First-principles data

Crystal, System, Theory, Remark, Mean Born effective charge of Pr [e], Mean Born effective charge of Hf [e], Mean Born effective charge of Zr [e], Mean Born effective charge of O [e]
tetragonal (P42/nmc) Hf0.5Zr0.5O2 with Pr on 12.5% of the cation sites and compensating vacancies on 3.12% of the O sites, "stress-free, one quasi-random Hf14Zr14Pr4O62 cell", r2SCAN+rVV10, "the tetragonal cell is distorted, and is tetragonal only on average", 4.18, 5.23, 5.37, -2.66